Calculated properties

## BiScSe3 (P21/m)
r2SCAN results
formation energy: -1.17 eV per atom

## Sr$_{4}$Cu$_{2}$O$_{7}$ (C2/m)
r2SCAN+U results
formation energy: -2.21 eV per atom